Computed values

a-InGaZnO4 (cooling rate 270 K/ps), In atom (neighbours O at 2.02, 2.07, 2.09, 2.25, 2.31 and 2.52 Å; nearest metal Ga at 3.00 Å; 4.8 Å from the defect) at an O vacancy holding one H (charge 0; as H on metal; the missing O was bonded to 1 In, 1 Ga and 2 Zn; nearest metals Ga at 1.9 Å, Zn at 2.4 Å, Zn at 2.5 Å, In at 2.9 Å and Ga at 3.4 Å) / HSE06 on r2SCAN geometries (remark: a learned potential made the glass; this form is never the stable one in HSE06) / s-orbital spin population in the atom's PAW sphere: -0.001 electrons / α minus β p-electron population in the atom's PAW sphere: -0.001 electrons / spin-up minus spin-down d occupation in the atom's PAW sphere: 0.000 electrons